Calculated properties

At the DD-RSH-CAM+SOC level, RbScTe2 (R-3m) (+1% uniaxial strain along [1-100], other dimensions held) shows a computed direct band gap of 2.388 eV.

At the DFT (LDA) level, monoclinic Y2MoWO8 (C2) (remark: doubtful: it includes the strain energy of another functional's geometry) shows an alloy formation enthalpy from the C2/c parent compounds YWO4 and YMoO4 of 0.381 meV per atom.

At the DFT (LDA) level, orthorhombic Be2TeSe (Cmmm) shows a low-frequency dielectric constant of 7.9.

At the DFT-r2SCAN level, orthorhombic Ir2RhCu (Pmm2) (at the lattice parameters of Ir2RhPt) shows an average nearest-neighbor distance ⟨dNN⟩ of 2.703 Å and an average nearest-neighbor distance at the 12-coordinate Cu site of 2.726 Å.